Formula & Space group & Functional & Result \\
\hline
La$_{2}$In$_{5}$Sn & Pbam & r²SCAN & Fermi-level DOS projected onto La 5d orbitals (per eV per La atom) 0.44; Fermi-level DOS projected onto La 4f orbitals (per eV per La atom) 0.11; Fermi-level DOS projected onto In 5s orbitals (per eV per In atom) 0.068; Fermi-level DOS projected onto In 5p orbitals (per eV per In atom) 0.25; Fermi-level DOS projected onto Sn 5s orbitals (per eV per Sn atom) 0.065; Fermi-level DOS projected onto Sn 5p orbitals (per eV per Sn atom) 0.27 \\
Tl3AlCr2Se6 & C2/m & r²SCAN & density of states at the Fermi energy 0.044 per eV per atom \\
Cs$_{2}$Tm$_{2}$HfTe$_{6}$ & C2/m & r²SCAN+rVV10 & heat of formation -1.45 eV atom⁻¹ \\
Li$_{3}$MnV$_{2}$Se$_{6}$ & C2/m & r²SCAN & saturation magnetization 0.42 T; spin polarization at the Fermi level 100 % \\
Ba$_{2}$CaSn$_{2}$Sb$_{4}$ & C2/m & r²SCAN+rVV10 & C$_{abs}$/V of a small sphere in water (400–700 nm) 12 μm²/μm³; C$_{abs}$/V of a small sphere in water (700–1350 nm) 7.4 μm²/μm³ \\
Y$_{4}$BSeS$_{2}$ & I$\bar{4}$m2 & r²SCAN & imaginary part of the interband dielectric function at 3 eV 5.8; imaginary part of the interband dielectric function at 5 eV 5.4 \\
Hf$_{2}$Ni$_{3}$Ga$_{5}$ & Cmc2$_{1}$ & r²SCAN & Fermi-level DOS projected onto Hf 5d orbitals (per eV per Hf atom) 0.59; Fermi-level DOS projected onto Ni 3d orbitals (per eV per Ni atom) 0.31; Fermi-level DOS projected onto Ga 4s orbitals (per eV per Ga atom) 0.026; Fermi-level DOS projected onto Ga 4p orbitals (per eV per Ga atom) 0.21 \\
In5GaBi2 & Pbam & r²SCAN+rVV10 & bulk resistivity times mean free path along the axis where the product is largest 16.5 ×10⁻¹⁶ Ω m² \\